First-principles data

CoPt4Zn (110) surface [#123], 3.9 Å film by PBEsol+DMFT -> theoretical electronic band gap 0.00 eV
LiMgCl2Br [P21/m], (010) surface, 11.3 Å film by sX-LDA -> theoretical electronic band gap 5.37 eV
NbSnPb [#9] by hybrid DFT (HSE06) -> theoretical electronic band gap 0.00 eV
Nb3Cr [Fm-3m], (110) surface, 9.0 Å film by DFT (r2SCAN) -> theoretical electronic band gap 0.00 eV
Te2P2S [C2/m] by HSE06+D3(BJ) -> theoretical electronic band gap 0.60 eV
ZrCu2Ga (10-10) surface [#194], 3.6 Å film by hybrid DFT (HSE06) -> theoretical electronic band gap 0.00 eV
Ti5Sb (010) surface [#65], 13.0 Å film by hybrid DFT (HSE06) -> theoretical electronic band gap 0.00 eV
NbNi4Ag [#216] by hybrid DFT (HSE06) -> theoretical electronic band gap 0.00 eV
CsZnBr3 [C2/m], (001) surface, 11.6 Å film by DFT (LDA) -> theoretical electronic band gap 3.89 eV
Ga2B2As3Sb [#1] by OFR2 -> theoretical electronic band gap 0.00 eV
Sc4PdCu2Ga [#166] by GAM -> theoretical electronic band gap 0.00 eV
La2I5 [P21/m], (110) surface, 7.7 Å film by SOGGA -> theoretical electronic band gap 0.53 eV
Pd2B [#58] by SG4 -> theoretical electronic band gap 0.00 eV
W4MnCr7Ge2Si2 [Fmm2] by hybrid DFT (HSE06) -> theoretical electronic band gap 0.00 eV
Cd2HgSSe2 (010) surface [#36], 3.7 Å film by hybrid DFT (HSE06) -> theoretical electronic band gap 2.31 eV
LaTiO3 (100) surface [#12], 13.1 Å film by hybrid DFT (HSE06) (remark: doubtful) -> theoretical electronic band gap 0.33 eV; vs measured: bulk LaTiO3 (perovskite): band gap = 0.2 eV (Mott insulator)